DFT results

crystal	system	method	remark	result
F impurity at the Σ5 (210)[001] symmetric tilt grain boundary in face-centered cubic Ir	1 solute atom per 0.83 nm²	PBEsol	only its sign in r2SCAN was checked against measurements; a lower, rearranged form isn't counted; the fracture surfaces are metastable	effect of solute on work of separation, per solute atom, Rice-Wang (positive = cohesion-enhancing, negative = embrittling), ground-state solute site on either fracture surface -3.53 eV
bare Cu(100)	ordered monolayer of the thiol C4H10S (R-SH → RS* + ½ H2, R = butyl), 4.51 molecules per nm², 2 per cell	rev-vdW-DF2	not checked against measurements	substrate work function before coating 4.81 eV
oxygen vacancy (V_O) close to the interface between amorphous Al$_{2}$O$_{3}$ and amorphous SiO$_{2}$	at a depth of 2.1 Å in amorphous Al$_{2}$O$_{3}$ from interface 2, 3-fold coordinated by Al	TASK	one site in one model; a metastable level in HSE06; includes a wider rearrangement of the stack; not converged with the cell's size; a lower structure may be missing; the same calculation in HSE06 missed its lab check	trap energy E$_{T}$ − E$_{V}$ for the +2/+1 transition, with respect to the a-Al$_{2}$O$_{3}$ valence band 3.29 eV
reaction CH3NH* → CH2NH* + H* on Si-terminated ZrSi2(021) (axes c < a < b)	-	RPBE//rev-vdW-DF2	-	energy barrier for the surface reaction from the adsorbed initial state 1.59 eV
amorphous InGaZnO4 (cooled at 270 K/ps)	O atom (bonded to 1 In, 1 Ga and 2 Zn; 3.48 Å from the defect) at interstitial H (charge -1; as H on metal; nearest metals Zn at 1.7 Å, In at 2.0 Å, Zn at 2.1 Å, Ga at 2.7 Å and Ga at 3.4 Å)	HSE06 on r2SCAN geometries	such values missed their lab check; a learned potential made the glass; usually not the lowest form at this charge	electric quadrupole coupling constant C_Q of the O-17 nucleus -2.35 MHz
2H-WS2 (P63/mmc) with Br on 6.25% of the S sites (2.3×10²¹ cm⁻³)	bulk layered crystal, periodic array of neutral dopants, at the undoped r2SCAN+rVV10 lattice, no spin-orbit coupling	r2SCAN on r2SCAN+rVV10 geometries	not checked against measurements	VBM shift upon doping, with host-core alignment -0.054 eV; Bloch spectral weight of the VB edge 97 %; Br contribution to the valence band maximum 0.4 %; ΔE$_{C}$ on doping (host-core aligned) -0.252 eV; retained spectral weight at the conduction band minimum (CBM) 83 %; Br contribution to the conduction band minimum 5.0 %
hydrolysis of the Ge–Si bond in the SiGe cluster model Ge(SiH$_{3}$)$_{2}$F-SiH$_{3}$ by H2O in aqueous solution	pure water, 3 explicit water molecules added, direct adduct-free alternative to the lowest pathway identified	ωB97M-V/SMD//B3LYP-D4	this method missed its lab check; ωB97M-V's barriers for Ge and SiGe are far above those from measured etch rates	Δ‡G at 25 °C (greatest increase from the reactants or any preceding local minimum) 171.0 kJ mol⁻¹
silanol-terminated SiO$_{2}$ (α-cristobalite, (101) face) with 4.9 single ≡Si–OH sites per nm²	C atom (in C8H21HfN2O2; bonded to 3 H and N; one of 2 alike) of the adsorbed product of the step O-Hf(NEtMe)3* + glycol → O-Hf(NEtMe)2(OCH2CH2OH)* + HNEtMe (earlier: Hf(NEtMe)4 binds at O-H and loses NEtMe as HNEtMe), surface concentration Γ = 0.61 nm⁻²	r2SCAN on r2SCAN+rVV10 geometries	the product may have lower forms	ground-state partial charge on C from Bader analysis 0.41 e; Bader charge of C with the core hole (hole charge included) -0.73 e; Bader electrons gained by the adsorbate upon core-hole creation (overestimates the charge transfer) 0.09